Calculated properties

Task: estimate the r²SCAN result for the (101) surface of Ti4RuO10 (P42/mnm).
Answer: E<sub>surf</sub> 1.21 J/m2

Q: What does r²SCAN give for MgPt<sub>3</sub>Al<sub>4</sub> (R-3m, no. 166)?
A: The ΔH<sub>f</sub> is -0.96 eV atom⁻¹.